Simulation summary

crystal	system	theory	remark	result
extra O atom at an interstitial site near the amorphous Al₂O₃/amorphous InGa₃Zn₂O₈ interface	a-Al₂O₃ side, 5.4 Å from interface 1, nearest neighbors 1 Al and 1 O (q = 0), 3 Al (q = -2)	DFT-HSE06	one site in one model; a metastable level; this method missed its lab check; includes rebonding	E − EV of amorphous InGa₃Zn₂O₈ for the vertical -1 → -2 transition 3.74 eV; Franck-Condon relaxation energy in charge state -2 after the vertical transition from -1 2.46 eV; total mass-weighted displacement, -1/-2 10.0 amu^½ Å
extra O atom at an interstitial site near the amorphous HfO₂/amorphous InGa₃Zn₂O₈ interface	depth 0.1 Å in amorphous HfO₂ measured from interface 2, bonds to 1 In and 2 O in the +2 charge state and to 2 Ga, 1 In and 1 Zn in the -2 state	DFT-HSE06	one site in one model; the defect moves or rebonds away from this site; its depth differs with its charge; this method missed its lab check; includes rebonding	E − EV of amorphous InGa₃Zn₂O₈ for the vertical +1 → 0 transition 3.12 eV; Franck-Condon relaxation energy in charge state 0 after the vertical transition from +1 2.02 eV; total mass-weighted displacement, +1/0 22.0 amu^½ Å